First-principles data

formula	symmetry	case	method	remark	result
Si	-	interstitial H next to substitutional Pt, charge -1, C1 but nearly Cs symmetry	RPBE at r2SCAN's lattice	the ground state's spin is unsure	bond length H-Pt (at the defect, 64-site cell, one k-point) 1.634 Å
Ta3AlC2	P63/mmc	averaged over orientations, single crystal with fully diffuse surfaces	PBEsol + a Boltzmann size-effect model	not checked against measurements; its bulk resistivity comes from a calculation that missed its lab check	square-wire resistivity at 295 K (5 nm wide) 162 μΩ cm; square-wire resistivity at 295 K (10 nm wide) 94.5 μΩ cm; square-wire resistivity at 295 K (20 nm wide) 59.7 μΩ cm; square-wire resistivity at 295 K (50 nm wide) 38.3 μΩ cm
CO⁺ + IrH(CO)₂ + 2e⁻ fragmentation channel of gas-phase IrH(CO)₃ under electron impact	-	-	B2GP-PLYP-D3(BJ)//ωB97X-D3(BJ)	not checked against measurements	thermochemical threshold energy at 0 K 16.08 eV
reaction Me-amd* → CH3NC(CH2)NCH3* + H* on Si-terminated CoSi2(111)	-	Me-amd: N,N'-dimethylacetamidinate	harmonic transition-state theory on r2SCAN+rVV10//rev-vdW-DF2	the same calculation in rev-vdW-DF2 missed its lab check on barriers	log10 of the forward rate constant in s⁻¹ (200 °C) 4.9; log10 of the forward rate constant in s⁻¹ (300 °C) 6.2; log10 of the forward rate constant in s⁻¹ (400 °C) 7.1; log10 of the backward rate constant in s⁻¹ (300 °C, per site at unit coverages) 7.3
a-SiO₂ with OH coverage of 4.1 nm⁻²	-	surface O atom (bonded to Si, and to Si of the adsorbate; 0.4 Å below the adsorbate-free surface's top heavy atom) beside the adsorbed product of the step O-H* + SiMe3Cl → O-SiMe2Cl* + CH4, coverage 0.69 per nm²	r2SCAN ΔSCF on r2SCAN+rVV10 geometries	its lab check passed, but had no case like this; one small patch, and a learned potential made the glass; the surface is metastable, as it has a lower form; the product may have lower forms	core-level O 1s binding energy (from the vacuum level of the adsorbate-free surface, calibrated to one measured line) 538.09 eV; core-level O 1s binding-energy shift (relative to the substrate's own line) -0.12 eV; initial-state part of the O 1s shift (relative to the substrate's own line) -0.14 eV; final-state (screening) part of the O 1s shift (relative to the substrate's own line) 0.02 eV
bare Co(0001)	-	3-hexyne adsorbed, 0.84 nm² cell, gas at 10 Pa	transition-state theory on rev-vdW-DF2//r2SCAN+rVV10	this method missed its lab check on desorption	log10 of the equilibrium fractional coverage by the intact molecule, ignoring reactions (250 °C) 0.0
α-Al₂O₃	R3̄c	Al-site Sn, charge +1, no free-carrier scattering, averaged over directions	r2SCAN + T-matrix and Boltzmann transport	this method missed its lab check on dopants that give free carriers; the defect's scattering is probably a little low	threshold defect concentration (lowering the lattice thermal conductivity at 300 K by 10%) 2.4e+19 cm⁻³; threshold defect concentration (lowering the lattice thermal conductivity at 300 K by 50%) 4.4e+20 cm⁻³
Mo	Im-3m	Al-O pair (Al on Mo's site and interstitial O), 108-site supercell, 3.34 Å apart, sharing 2 host neighbours, O beside 4 Mo	r²SCAN	-	shortest O-Mo distance 1.94 Å
H interstitial in amorphous Ga-Zn-O (Ga:Zn = 5:1)	-	-	HSE06 (relaxed in HSE06)	a learned potential made the glass; not checked against measurements	standard deviation over sites of the lowest single-hop barrier (charge +1, the proton moves to another O) 0.22 eV; standard deviation over sites of the lowest single-hop barrier (charge -1, H moves among the metals) 0.34 eV; standard deviation over sites of the lowest single-hop barrier (charge -1, from H on metal to a hydroxyl) 0.34 eV
Sb substituting for Si at the coincidence interface of B20 CoSi(001) with Ti-terminated TiN(111)	-	one solute atom per 1.15 nm², matched at 6:15 surface cells, rotated by 0°, TiN strained by 1.5% and -2.4%	r²SCAN	not checked against measurements; an idealized interface, with no sites tried inside the TiN; the host has moments that may be an artifact; the interface was relaxed in a higher electronic state	segregation energy from a substitutional site in bulk CoSi (negative if bound) (most stable site) -1.40 eV
O interstitial in amorphous In-Ga-Zn-O (In:Ga:Zn = 1:3:6)	-	at a site where it rests at charge 0 as a peroxide ion, with O bonded to Zn at 1.92 Å, Zn at 1.95 Å, Zn at 2.24 Å, and O bonded to Zn at 1.98 Å, Zn at 2.10 Å	HSE06 (relaxed in HSE06)	a learned potential made the glass; not checked against measurements, and a related check on crystals missed; one site in one model; includes a lasting rearrangement of the glass	effective correlation energy U -0.90 eV
an isolated pair of neutral P and Xe atoms	-	lowest electronic state found, spin-unrestricted	scalar-relativistic r2SCAN	-	net number of unpaired spins (3.25 Å apart) 3; net number of unpaired spins (3.5 Å apart) 3; net number of unpaired spins (3.75 Å apart) 3